## alpha-gallium mononitride, gallium-site phosphorus, charge +2, no free-carrier scattering, 1e20 defects/cm³
PBEsol (partly with r²SCAN force constants) + T-matrix and Boltzmann transport results
remark: the same calculation in r2SCAN missed its lab check on dopants that give free carriers; the defect's scattering is probably a little low
average inverse phonon lifetime due to defects at 1 THz: 0.026 ns⁻¹
average inverse phonon lifetime due to defects at 1.5 THz: 0.14 ns⁻¹
average inverse phonon lifetime due to defects at 2 THz: 0.49 ns⁻¹
average inverse phonon lifetime due to defects at 3 THz: 3.2 ns⁻¹
average inverse phonon lifetime due to defects at 4 THz: 18 ns⁻¹
average inverse phonon lifetime due to defects at 6 THz: 76 ns⁻¹

## bare Co(0001), reaction [C6H5N]H* + MoO2Cl2 → [C6H5N]MoOCl2(OH)* at a full inhibitor layer of aniline (bound by aniline → C6H6N* + ½ H2; 2.0 per nm²), less one molecule per cell,, 1.47 nm² cell
r²SCAN+rVV10 results
remark: not checked against measurements; other bonds change too
reaction energy to the adsorbed products, relative to the separated reactants: -3.34 eV

## the reaction SiF2CH3* → SiFCH3* + F* on Si-terminated tetragonal WSi2(112)
optB88-vdW//rev-vdW-DF2 results
remark: the same calculation in rev-vdW-DF2 missed its lab check; no saddle, as the path falls straight to the products
energy barrier of the proposed pathway from the adsorbed reactant: 0.38 eV

## the gas-phase dissociative ionization e⁻ + Mg(SH)2 → Mg(SH) + SH⁺ + 2 e⁻
B2GP-PLYP-D3(BJ)//ωB97X-D3(BJ) results
remark: not checked against measurements
thermodynamic energy threshold E_thr at 0 K: 13.77 eV

## the reaction Al(CH3)* + H* → Al* + CH4* on Ni(111)
rev-vdW-DF2 results
remark: this method missed its lab check
ΔE‡ from the separately adsorbed reactants: 1.90 eV

## amorphous InGaZnO4 (cooled at 270 K/ps), In atom (bonded to 6 O; 3.39 Å from the defect) at interstitial H (charge -1; as H on metal; nearest metals Ga at 1.7 Å, Ga at 1.8 Å, Ga at 2.5 Å, In at 2.8 Å and Ga at 3.2 Å)
r²SCAN results
remark: not checked against measurements; a learned potential made the glass; usually not the lowest form at this charge; includes a lasting rearrangement of the glass; without the cell's charged background, about 0.2 eV higher per unit of positive charge; with the core hole its sign may differ
In 1s BE shift (initial state only) vs. mean In BE of the defect-free film: -0.07 eV
In 1s binding energy shift in the initial-state approximation, relative to the same atom without the defect: -0.14 eV

## α-quartz SiO2 in P3221, Be on Si's site, net spin 0 μB at charge 0 and 1 μB at charge -1
DD-r²SCAN results
remark: the spin is unsure; a lower electronic state was found; such values missed their lab check
vertical optical emission energy, conduction band to defect, charge 0 before capture: 1.42 eV
vertical defect-to-conduction-band transition energy, initial charge -1: 10.50 eV
vertical emission energy for radiative hole capture at charge state -1: 0.08 eV
vertical photoionization energy for hole emission from charge state 0: 9.16 eV

## surface decomposition of C2H6* to C2H5* + H* on the Al termination of Al3Ta(110)
harmonic transition-state theory on rev-vdW-DF2 results
remark: this method missed its lab check on barriers
log10(kf/s⁻¹) at 200 °C: -4.1
log10(kf/s⁻¹) at 300 °C: -1.4
log10(kf/s⁻¹) at 400 °C: 0.5
log10 of the reverse reaction rate per site in s⁻¹ at unit coverages and 300 °C: 3.8
base-10 logarithm of the reactive sticking coefficient at 300 °C: -13.6

## a free-standing (101) film of 8 cation layers cut from polar orthorhombic (Pca21) ZrO2, polar axis c, 1×2 cell, with 1 × (OH⁻ added on the positive face and H⁺ added on the negative face) per 74 Å² cell
r²SCAN+rVV10 results
remark: not checked against measurements; includes the effect of the field from its faces' net charge
half the slab's total excess 2D stress along the 5.06 Å lattice vector (tensile positive): -1.18 N/m
excess in-plane normal force per unit width per face perpendicular to the 5.06 Å cell edge (positive in tension): 3.14 N/m
magnitude of the excess shear stress per face along the 5.06 Å cell edge: 0.58 N/m

## amorphous HfO2 film between (111)-oriented platinum electrodes, Pt atom (bonded to 1 O at 2.10 Å and 8 Pt at 2.70 to 2.98 Å; in the electrode's outer plane) in a stack
r²SCAN results
remark: one small model of the interface; the stack has a lower, rebuilt form
Bader charge on Pt in the ground state: 0.20 e

## RuOF2(ads) on Ru(0001)
detailed balance with unit sticking on optB88-vdW//rev-vdW-DF2 results
remark: the same calculation in rev-vdW-DF2 missed its lab check on binding energies; some starts fell apart, so it may be short-lived
base-10 logarithm of the desorption rate constant in s⁻¹ at 200 °C: -26.1
base-10 logarithm of the desorption rate constant in s⁻¹ at 300 °C: -18.5
base-10 logarithm of the desorption rate constant in s⁻¹ at 400 °C: -13.2

## gas-phase dissociation SiMe(OMe) → Si(OMe) + CH3
CCSD(T)//ωB97X-D3(BJ) results
remark: not checked against measurements
bond dissociation energy (BDE) at 0 K: 3.14 eV